Simulation summary

LAK on r²SCAN geometries gives an O atom (bonded to 3 In and 1 Zn; 3.21 Å from the defect) at an O vacancy (charge 0; the missing O was bonded to 2 In, 1 Ga and 1 Zn; nearest metals In at 2.0 Å, In at 2.1 Å, Ga at 2.4 Å, Zn at 2.4 Å and In at 3.2 Å) in InGaZnO₄ with an amorphous structure (remark: such values missed their lab check; a learned potential made the glass) a C_Q(¹⁷O) of 1.37 MHz.